{"compound": "amorphous Si3N4 with 4.3 NH2 and 4.3 NH per 100 Å² of surface", "system": "tetrakis(ethylmethylamido)hafnium adsorbed, cell footprint 2.33 nm²", "method": "r²SCAN+rVV10", "remark": "one patch of a glass that a learned potential made; the slab has a lower form", "change in the cell's dipole moment on adsorption (positive if its positive end points outward) [e Å]": -0.74, "zero-point correction to the adsorption energy [eV]": 0.07, "harmonic entropy of adsorption (250 °C, 1 bar) [J/(mol K)]": -258}
{"compound": "reaction Ru(C6H6)(chd)* → Ru(cyclo[CCHCHCHCHCH])(chd)* + H* on Ru(0001) precovered with 1.3 C6H6 per nm²", "system": "1.59 nm² cell, chd: 1,3-cyclohexadiene", "method": "harmonic transition-state theory on optB88-vdW//rev-vdW-DF2", "remark": "the same calculation in rev-vdW-DF2 missed its lab check on clean surfaces' barriers; the barrier may be too high, as the path starts above the reactants' lowest state", "log10 of the forward rate constant in s⁻¹ (200 °C)": 7.4, "log10 of the forward rate constant in s⁻¹ (300 °C)": 8.3, "log10 of the forward rate constant in s⁻¹ (400 °C)": 9.0, "log10 of the backward rate constant in s⁻¹ (300 °C, per site at unit coverages)": -12.0}
{"compound": "bare Pnma-NiSi(010) (shortest cell edge along b)", "system": "N atom (bonded to H and 2 C, and to Si of the surface) of intact adsorbed HNMe2, adsorbate coverage of 0.89 per nm²", "method": "r²SCAN+rVV10", "remark": "the thin slab distorts; the surface is metastable, as it has a lower form", "bond length N-H [Å]": 1.03, "bond length N-C [Å]": 1.48, "bond length N-Si (to the surface) [Å]": 1.96, "height above the adsorbate-free surface's top heavy atom [Å]": 1.8}
{"compound": "a Ge dangling bond (backed by two O and one Ge) with added F near the interface of GeO2 on Ge(001) (model 2)", "system": "1.2 Å into the amorphous GeO2 from interface 1", "method": "DFT-HSE06", "remark": "one site in one model; the site was built around H, so may be tight; a lower structure may be missing; not checked against measurements", "binding energy (positive if bound) relative to interstitial F 8.8 Å into the Ge (Fermi level at the VBM of Ge) [eV]": 1.92, "binding energy (positive if bound) relative to interstitial F 8.8 Å into the Ge (Fermi level at mid-gap of Ge) [eV]": 2.14, "binding energy (positive if bound) relative to interstitial F 8.8 Å into the Ge (Fermi level at the CBM of Ge) [eV]": 1.81}